CaHfSe3 (P6_3/mmc); r²SCAN+rVV10; number of electrons in occupied 5d states per Hf atom 2.8; number of electrons in occupied 4p states per Se atom 4.8; Se 4p-band center vs. E_F (occupied states) -2.82 eV
Ba3Pd4In2 (C2/m); r²SCAN; worst-axis ρ_0λ 50.3 ×10⁻¹⁶ Ω m²
Ba3MgAg2 (P4/mmm); r²SCAN; orbital-resolved DOS at E_F for Ba 5d (eV⁻¹ per Ba atom) 1.21; orbital-resolved DOS at E_F for Ag 4d (eV⁻¹ per Ag atom) 0.035
Ra2BiTaO6 (R-3); r²SCAN; Ta–O nearest-neighbor distance 2.00 Å; Bi–O nearest-neighbor distance 2.35 Å; Ra–O nearest-neighbor distance 2.96 Å
YAuIn (P-62m); r²SCAN; mean Y Bader volume 16.0 Å3; mean Au Bader volume 29.0 Å3; mean In Bader volume 23.3 Å3
Na2PuSbS4 (P2/m); r²SCAN; size of the spin moment per plutonium atom with spin-orbit interaction included 4.53 μB
ScNiB4 (I4/mmm); r²SCAN; worst-axis ρ_0λ 23.6 ×10⁻¹⁶ Ω m²
PrMo6S8 (R-3); r²SCAN; reflectivity at 450 nm 41 %; reflectivity at 550 nm 44 %; reflectivity at 633 nm 44 %; reflectivity at 650 nm 44 %